Calculated properties

## hexagonal Pd<sub>2</sub>Ge(10-11) surface (P-62m, No. 189)
RPBE results
surface energy per unit area: 0.98 J m-2

## Mg2TeO5 (C2/c), (11-2) surface
r²SCAN+rVV10 results
surface energy per unit area: 1.38 J m-2

## NaLuCl<sub>4</sub>(100) surface (Pbcn, No. 60)
r2SCAN results
surface energy per unit area: 0.14 J m-2

## ordered Ba<sub>0.5</sub>Sr<sub>0.5</sub>TiO<sub>3</sub>(100) surface (P4/mmm, No. 123)
r2SCAN results
surface energy per unit area: 1.18 J m-2

## Pt<sub>3</sub>CuAs<sub>8</sub>(2-1-13) surface (R-3, No. 148)
r²SCAN+rVV10 results
surface energy per unit area: 1.45 J m-2

## Er2CuGe6 (Amm2), (110) surface
r2SCAN results
surface energy per unit area: 0.95 J m-2

## K<sub>2</sub>FeF<sub>5</sub>(20-1) surface (C2/m, No. 12)
r²SCAN+U results
surface energy per unit area: 0.29 J m-2

## Pd<sub>5</sub>PbSb(102) surface (P4/mmm, No. 123)
r2SCAN results
surface energy per unit area: 1.09 J m-2